Simulation summary

Within DD-RSH-CAM, Ni_i in rhombohedral yttrium oxyfluoride (remark: a lower state may be missing; a charge may not be stable; a further charge may be stable; this method missed its lab check) is found to have a lowest thermodynamically stable charge state of -2 e. Within r2SCAN+rVV10, the reaction O-H* + SiH2(NEt2)2 → O-SiH2(NEt2)* + HNEt2 (first ligand exchange) on monoclinic HfO2(001) hydroxylated to 7.6 bridging OH/nm² (1.06 nm² supercell) is found to have a slab HOMO energy vs. vacuum before reaction of -7.11 eV, a lowest unoccupied orbital energy of the unreacted slab on the vacuum scale of -2.31 eV, a vacuum-aligned highest occupied eigenvalue of the slab in the final state without any gas-phase product of -6.26 eV and a slab LUMO energy relative to vacuum after the reaction step (any gaseous product removed) of -2.24 eV.